rhombohedral TlSbSiO5 (R-3) by r2SCAN+rVV10 => mass density 5.58 g/cm³, energy relative to competing phases 38 meV per atom, cohesive energy E_c 5.05 eV atom⁻¹
rhombohedral NiRuB2O6 (R-3) by r2SCAN+U => mean atomic volume 9.0 Å^3/atom
tetragonal Be8Ni4Ti (I4/mmm) by r2SCAN meta-GGA => modulus of rigidity 51 GPa, E 140 GPa
orthorhombic SnSc2Se4 (Pnma) by r2SCAN+rVV10 => mean atomic volume 24.2 Å^3/atom